Calculations on NaPb₂LaBr₈ in #10 with HSE06 hybrid DFT yield a theoretical least direct gap of 4.04 eV, a theoretical band gap with spin-orbit coupling of 3.33 eV and a theoretical least direct gap with spin-orbit coupling of 3.33 eV.
With r2SCAN meta-GGA, we obtain for La₆Ge₂VS₁₄ in #143 a theoretical least direct gap of 1.28 eV.
With HSE06 hybrid DFT, we obtain for CsBaAu₃H₆ in #146 a theoretical least direct gap of 3.43 eV, a theoretical band gap with spin-orbit coupling of 3.16 eV and a theoretical least direct gap with spin-orbit coupling of 3.19 eV.
Calculations on Rb₃Bi₂PuTe₆ in #12 with r²SCAN+rVV10 yield a theoretical least direct gap of 1.00 eV and a theoretical band gap with spin-orbit coupling of 0.63 eV.
Calculations on BaPdO₃ in #12 with r2SCAN meta-GGA yield a theoretical least direct gap of 2.05 eV.
With r²SCAN+rVV10, we obtain for KLuBeSe₃ in #63 a theoretical least direct gap of 2.58 eV.
With HSE06 hybrid DFT, we obtain for SrZnGe₂O₆ in #15 a theoretical least direct gap of 4.78 eV and a theoretical band gap with spin-orbit coupling of 4.72 eV.
Calculations on SrTiSi₂O₇ in #63 with HSE06 hybrid DFT yield a theoretical least direct gap of 5.82 eV and a theoretical band gap with spin-orbit coupling of 5.75 eV.
With HSE06 hybrid DFT, we obtain for MgV4O10 in Pmm2 a theoretical least direct gap of 1.64 eV.
With HSE06 hybrid DFT, we obtain for CeCrOS₂ in #12 a theoretical least direct gap of 1.54 eV.
Calculations on PaHBr₂ in #194 with HSE06 hybrid DFT yield a theoretical least direct gap of 0.21 eV.
Calculations on K₆HgSe₄ in #186 with r²SCAN+rVV10 yield a theoretical least direct gap of 1.70 eV and a theoretical band gap with spin-orbit coupling of 1.63 eV.